Computed values

crystal; symmetry; functional; electron conductivity mass m*_c from the HSE06 band structure [m0]
copper magnesium aluminum selenide CuMg2AlSe4; I-42m, tetragonal; a thermal average over PBEsol's bands (fitted to HSE06's); 0.195
LiAlTe2; I-42d; a thermal average over PBEsol's bands (fitted to HSE06's, with spin-orbit coupling); 0.426